monoclinic SnS (stannous sulfide) in No. 11, in the unit cell of SnSe by rVV10 → direction-averaged hole mass mh (harmonic mean) 0.299 m₀; vs experiment: unstrained SnS (orthorhombic, Pnma): hole mass = 0.95 m_e (density-of-states)
trigonal Cd3SSe2 in No. 156 by r²SCAN → direction-averaged hole mass mh (harmonic mean) 0.302 m₀